Calculated properties

When C₄Ga₂TaV₈Zn₃ (space group P6̄m2) is calculated with r2SCAN meta-GGA, the bulk modulus is 173 GPa.

When Al₅La₅MoO₁₈Sr (space group P4mm) is calculated with r2SCAN meta-GGA, the net moment is 0.00 μB per atom.